DFT results

compound  system  method  remark  result
amorphous oxide of In and Ga in the atomic ratio 3:1  In atom (bonded to 6 O; 3.64 Å from the defect) at an O vacancy holding two H (charge +2; as one H on metal and a hydroxyl; the missing O was bonded to 1 In and 2 Ga; nearest metals In at 1.8 Å, Ga at 1.8 Å, Ga at 2.7 Å, Ga at 2.9 Å and Ga at 3.5 Å)  HSE06 on r2SCAN geometries  such values missed their lab check, which had only other elements; a learned potential made the glass  QCC C_Q for In-115 233 MHz
amorphous InGaZnO4 quenched at 270 K/ps  In atom (with a share of the trapped electrons; neighbours O at 2.14, 2.20, 2.23 and 2.23 Å; nearest metal Zn at 2.58 Å; 1.97 Å from the defect) at an O vacancy holding one H (charge -1; as H on metal; the missing O was bonded to 1 In, 1 Ga and 1 Zn; nearest metals Zn at 1.6 Å, In at 2.0 Å, Ga at 2.5 Å, Zn at 3.1 Å and Zn at 3.5 Å)  LAK on r2SCAN geometries  such values missed their lab check, which had only other elements; a learned potential made the glass; it may ionize in a larger cell; metals trap two of the electrons, and in HSE06 such forms are almost never as stable as charge +1; includes a lasting rearrangement of the glass  QCC C_Q for In-115 363 MHz; quadrupolar asymmetry parameter ηQ 0.64